DFT results

- gallium(II) selenide, freestanding sheet, strained +1% along both in-plane axes: PBEsol electron affinity 3.92 eV
- ZrReS4 [P-6m2]: LDA N(E) within ~0.2 eV of EF 0.595 states/eV per atom